NbPt6V [P4/mmm]
functional: r²SCAN
states at Fermi level with spin-orbit coupling: 0.48 per eV per atom
cohesive energy with spin-orbit coupling: 5.80 eV/atom

Ge4Hf3Sc [Pm]
functional: r²SCAN
states at Fermi level with spin-orbit coupling: 0.44 per eV per atom

NiO2Sb [R-3m]
functional: r2SCAN+U
states at Fermi level with spin-orbit coupling: 0.20 per eV per atom

Ni9Si2Ta [P4/mmm]
functional: r²SCAN
states at Fermi level with spin-orbit coupling: 0.30 per eV per atom
cohesive energy with spin-orbit coupling: 5.22 eV/atom

Br4KORe [C2/m]
functional: r2SCAN+rVV10
states at Fermi level with spin-orbit coupling: 0.08 per eV per atom

Ir3Pt3Zr10 [P-62m]
functional: r²SCAN
states at Fermi level with spin-orbit coupling: 0.90 per eV per atom
cohesive energy with spin-orbit coupling: 6.52 eV/atom

C2PtSc4 [Cmcm]
functional: r²SCAN
states at Fermi level with spin-orbit coupling: 0.58 per eV per atom
cohesive energy with spin-orbit coupling: 5.96 eV/atom

Gd4IrIn [F-43m]
functional: r²SCAN
states at Fermi level with spin-orbit coupling: 0.71 per eV per atom